At the the study of doping limits (r2SCAN, against HSE06's band edges) level, SrCaSi (Pnma) shows a p-type doping limit above the VBM of -0.23 eV and an E_C − E_F at the n-type doping limit of -0.73 eV.
According to r2SCAN+rVV10, antiperovskite Sr3SbN has a B_0 of 52 GPa.